Calculated properties

- step with initial state cyclo[C(C(C)(CH3))CCC(CH)CHCH]* and final state cyclo[C(C(C)(CH3))CCC(C)CHCH]* + H* on Ru (0001): RPBE//rev-vdW-DF2 (remark: not checked against measurements) reaction energy at infinite separation of the adsorbed species -0.04 eV
- scission of surface-bound BH2N(CH3)2 into surface-bound N(CH3)2 and BH2 on Mo(321): RPBE//rev-vdW-DF2 (remark: not checked against measurements) reaction energy at infinite separation of the adsorbed species -0.61 eV